Computed values

Compound	Symmetry	experiment	Functional	Remark	Result
intermetallic RuCuAl<sub>4</sub>	I422, No. 97	-	PET-MAD-S 1.6 (machine-learned potential)	doubtful: the cell is unstable against strain in DFT	elastic modulus C<sub>44</sub> 70.05 GPa
ferroelectric lithium metatantalate	R3c, No. 161	C44 = 94 GPa (trigonal, single crystal, constant electric field), Poisson's ratio = 0.207 (trigonal, 298 K, Hill average of measured adiabatic single-crystal elastic constants), longitudinal speed of sound = 6.19 km/s, transverse speed of sound = 3.514 km/s (trigonal, 298 K, Hill average of single-crystal elastic constants), Debye temperature = 452 K (diffraction, tantalum-rich crystal, X-ray Debye-Waller factor)	MACE-MPA-0+D3(BJ) (machine-learned potential)	-	elastic modulus C<sub>44</sub> 96.33 GPa; ν<sub>VRH</sub> 0.216; aggregate compressional wave velocity V<sub>P</sub> 5.782 km/s; shear sound speed (polycrystalline) 3.478 km/s; Debye temperature from elastic constants 521.8 K
ilmenite-type sodium metaniobate	-	-	MACE-MPA-0+D3(BJ) (machine-learned potential)	-	elastic modulus C<sub>44</sub> 27.42 GPa; ν<sub>VRH</sub> 0.281; aggregate compressional wave velocity V<sub>P</sub> 5.520 km/s; shear sound speed (polycrystalline) 3.049 km/s; Debye temperature from elastic constants 430.0 K
MgZn4CdO6	P3m1	-	MACE-MPA-0 (machine-learned potential)	-	elastic modulus C<sub>44</sub> 27.35 GPa; highest phonon frequency at q = 0 for the cell used in the calculation 543.7 cm-1; alloy formation enthalpy from the P3m1 parent compounds MgZn<sub>5</sub>O<sub>6</sub> and MgCd<sub>5</sub>O<sub>6</sub> 15.97 meV/atom
tantalum tungsten nitride (TaW<sub>2</sub>N<sub>3</sub>)	P-6m2, No. 187	-	PET-OMat-S (machine-learned potential)	-	elastic modulus C<sub>44</sub> 107.2 GPa
ordered Cd<sub>0.2</sub>Zn<sub>0.8</sub>S	R3m, No. 160	-	PET-OMAD-S+D3(BJ) (machine-learned potential)	-	elastic modulus C<sub>44</sub> 23.96 GPa
ordered In0.5Ga0.5AlO3	R3, No. 146	-	MACE-MPA-0 (machine-learned potential)	-	elastic modulus C<sub>44</sub> 85.75 GPa; ν<sub>VRH</sub> 0.291; aggregate compressional wave velocity V<sub>P</sub> 7.629 km/s; shear sound speed (polycrystalline) 4.140 km/s; Debye temperature from elastic constants 637.3 K
CdAs<sub>2</sub> (cadmium diarsenide)	I4<sub>1</sub>22, No. 98	-	DFT (PBEsol)	-	elastic modulus C<sub>44</sub> 31.77 GPa; ν<sub>VRH</sub> 0.303